Calculations on monoclinic ZrHfO4 (#4) with SevenNet-l3i5 (machine-learned potential) yield a volume of 12.0 Å³/atom.

With BLYP, we obtain for tetragonal MgLa2Ge2 (#127) a volume of 27.6 Å³/atom.

With DFT-r2SCAN, we obtain for Au2ZnSiS4 (I-42m) (at 4 GPa) a volume of 19.5 Å³/atom.

Calculations on lithium niobate-type ZnGeO3 (ε_biax = +2% in the (0001) plane) with PET-MAD-S 1.6 (machine-learned potential) yield a volume of 9.7 Å³/atom.

Calculations on ScIn2Mn3O9 (P-3c1) with PBE+U yield a volume of 11.9 Å³/atom.

Calculations on monoclinic Ni2AgCu3 (#6) with DFT (LDA) yield a volume of 11.5 Å³/atom.

Calculations on Zn4ZrP2Sb2 (P4/mmm) with MACE-MPA-0 (machine-learned potential) yield a volume of 22.3 Å³/atom.

Calculations on C15 CaPd2 (#227) (at a pressure of 6 GPa) with DFT-r2SCAN yield a volume of 17.9 Å³/atom.